Computed values

We ran GGA-PBEsol on a sheet of NbSnS4 (-0.75% uniaxial strain in its plane, at right angles to a shortest lattice vector) and found that its density of states within about 0.2 eV of the Fermi level is 0.458 states/eV per atom, its energy relative to the unstrained cell is 0.496 meV/atom and its uniaxial stress, positive in tension is -0.535 N/m. When WC in F4̄3m, No. 216 is calculated with RPBE, the density of states within about 0.2 eV of the Fermi level is 0.532 states/eV per atom, the mean Fermi velocity is 4.367 10⁵ m/s, the shear modulus (Hill average) is 28.64 GPa, the Young's modulus (Hill average) is 82.92 GPa, the elastic constant C11 is 323.7 GPa and the elastic constant C12 is 234.1 GPa. When WC (P-6m2) is measured, the shear modulus is 270 GPa (298 K) and the Young's modulus is 695 GPa. When HfZrMo₄ in F4̄3m, No. 216 (10 GPa) is calculated with BLYP, the density of states within about 0.2 eV of the Fermi level is 0.553 states/eV per atom. When Mn₂SSe in P3m1, No. 156 (same cell size and shape as Zn₂SSe) is calculated with BLYP, the density of states within about 0.2 eV of the Fermi level is 0.360 states/eV per atom, the mean Fermi velocity is 1.518 10⁵ m/s, the spin polarisation near the Fermi level is -36.18 % and the largest spin moment on one atom is 4.640 μB. We ran revTPSS on NbVO₄ in Cmmm, No. 65 and found that its density of states within about 0.2 eV of the Fermi level is 0.515 states/eV per atom, its spin polarisation near the Fermi level is 93.04 % and its largest spin moment on one atom is 1.719 μB. When SnReS₂Se₂ in Cm, No. 8 is calculated with r²SCAN, the density of states within about 0.2 eV of the Fermi level is 0.338 states/eV per atom, the spin polarisation near the Fermi level is 25.34 % and the largest spin moment on one atom is 0.900 μB. We ran r²SCAN on ThPt2Si2 in P4/nmm (-1% biaxial strain in the (001) plane) and found that its density of states within about 0.2 eV of the Fermi level is 0.307 states/eV per atom, its energy relative to the unstrained cell is 2.547 meV/atom and its mean in-plane stress, positive in tension is -2.415 GPa. We ran WC on NbAs in P6₃/mmc, No. 194 and found that its density of states within about 0.2 eV of the Fermi level is 0.397 states/eV per atom, its mean Fermi velocity is 3.221 10⁵ m/s and its energy relative to the I41md structure is 56.33 meV/atom.